Simulation summary

According to ωB97X-D3(BJ), the gas-phase protolysis TaH2(CH3O)Cp2 + CH3OH → TaH(CH3O)2Cp2 + H2 has a ΔS‡(298 K, 1 bar) relative to separated reactants on the singlet surface of -159.9 J/(mol K) and a zero-point energy of the singlet transition state relative to the separated reactants of -9.9 kJ/mol.
According to ωB97X-D3(BJ), the vapor-phase conversion of Zn(C2H5)2 and NH2 into Zn(CH3CH)(C2H5) and NH3 by an abstraction mechanism has an activation entropy at 298 K and 1 bar relative to the separated reactants on the doublet surface of -127.8 J/(mol K) and a vibrational zero-point component of Δ‡H on the doublet PES referenced to the separated reactants of -2.6 kJ/mol.
At the ωB97X-D3(BJ) level, the gas-phase ligand exchange Ta(CH3)3Cl2 + SiH3N(CH3)2 → Ta(N(CH3)2)(CH3)3Cl + SiH3Cl shows a ΔS‡(298 K, 1 bar) relative to separated reactants on the singlet surface of -220.9 J/(mol K) and a zero-point energy of the singlet transition state relative to the separated reactants of 12.5 kJ/mol.
According to PBE0-D3(BJ), the gas-phase reaction AlH2Me → AlH + CH4 (remark: not checked against measurements) has a ΔS‡ (298 K, 1 bar), one step of 1 J/(mol K).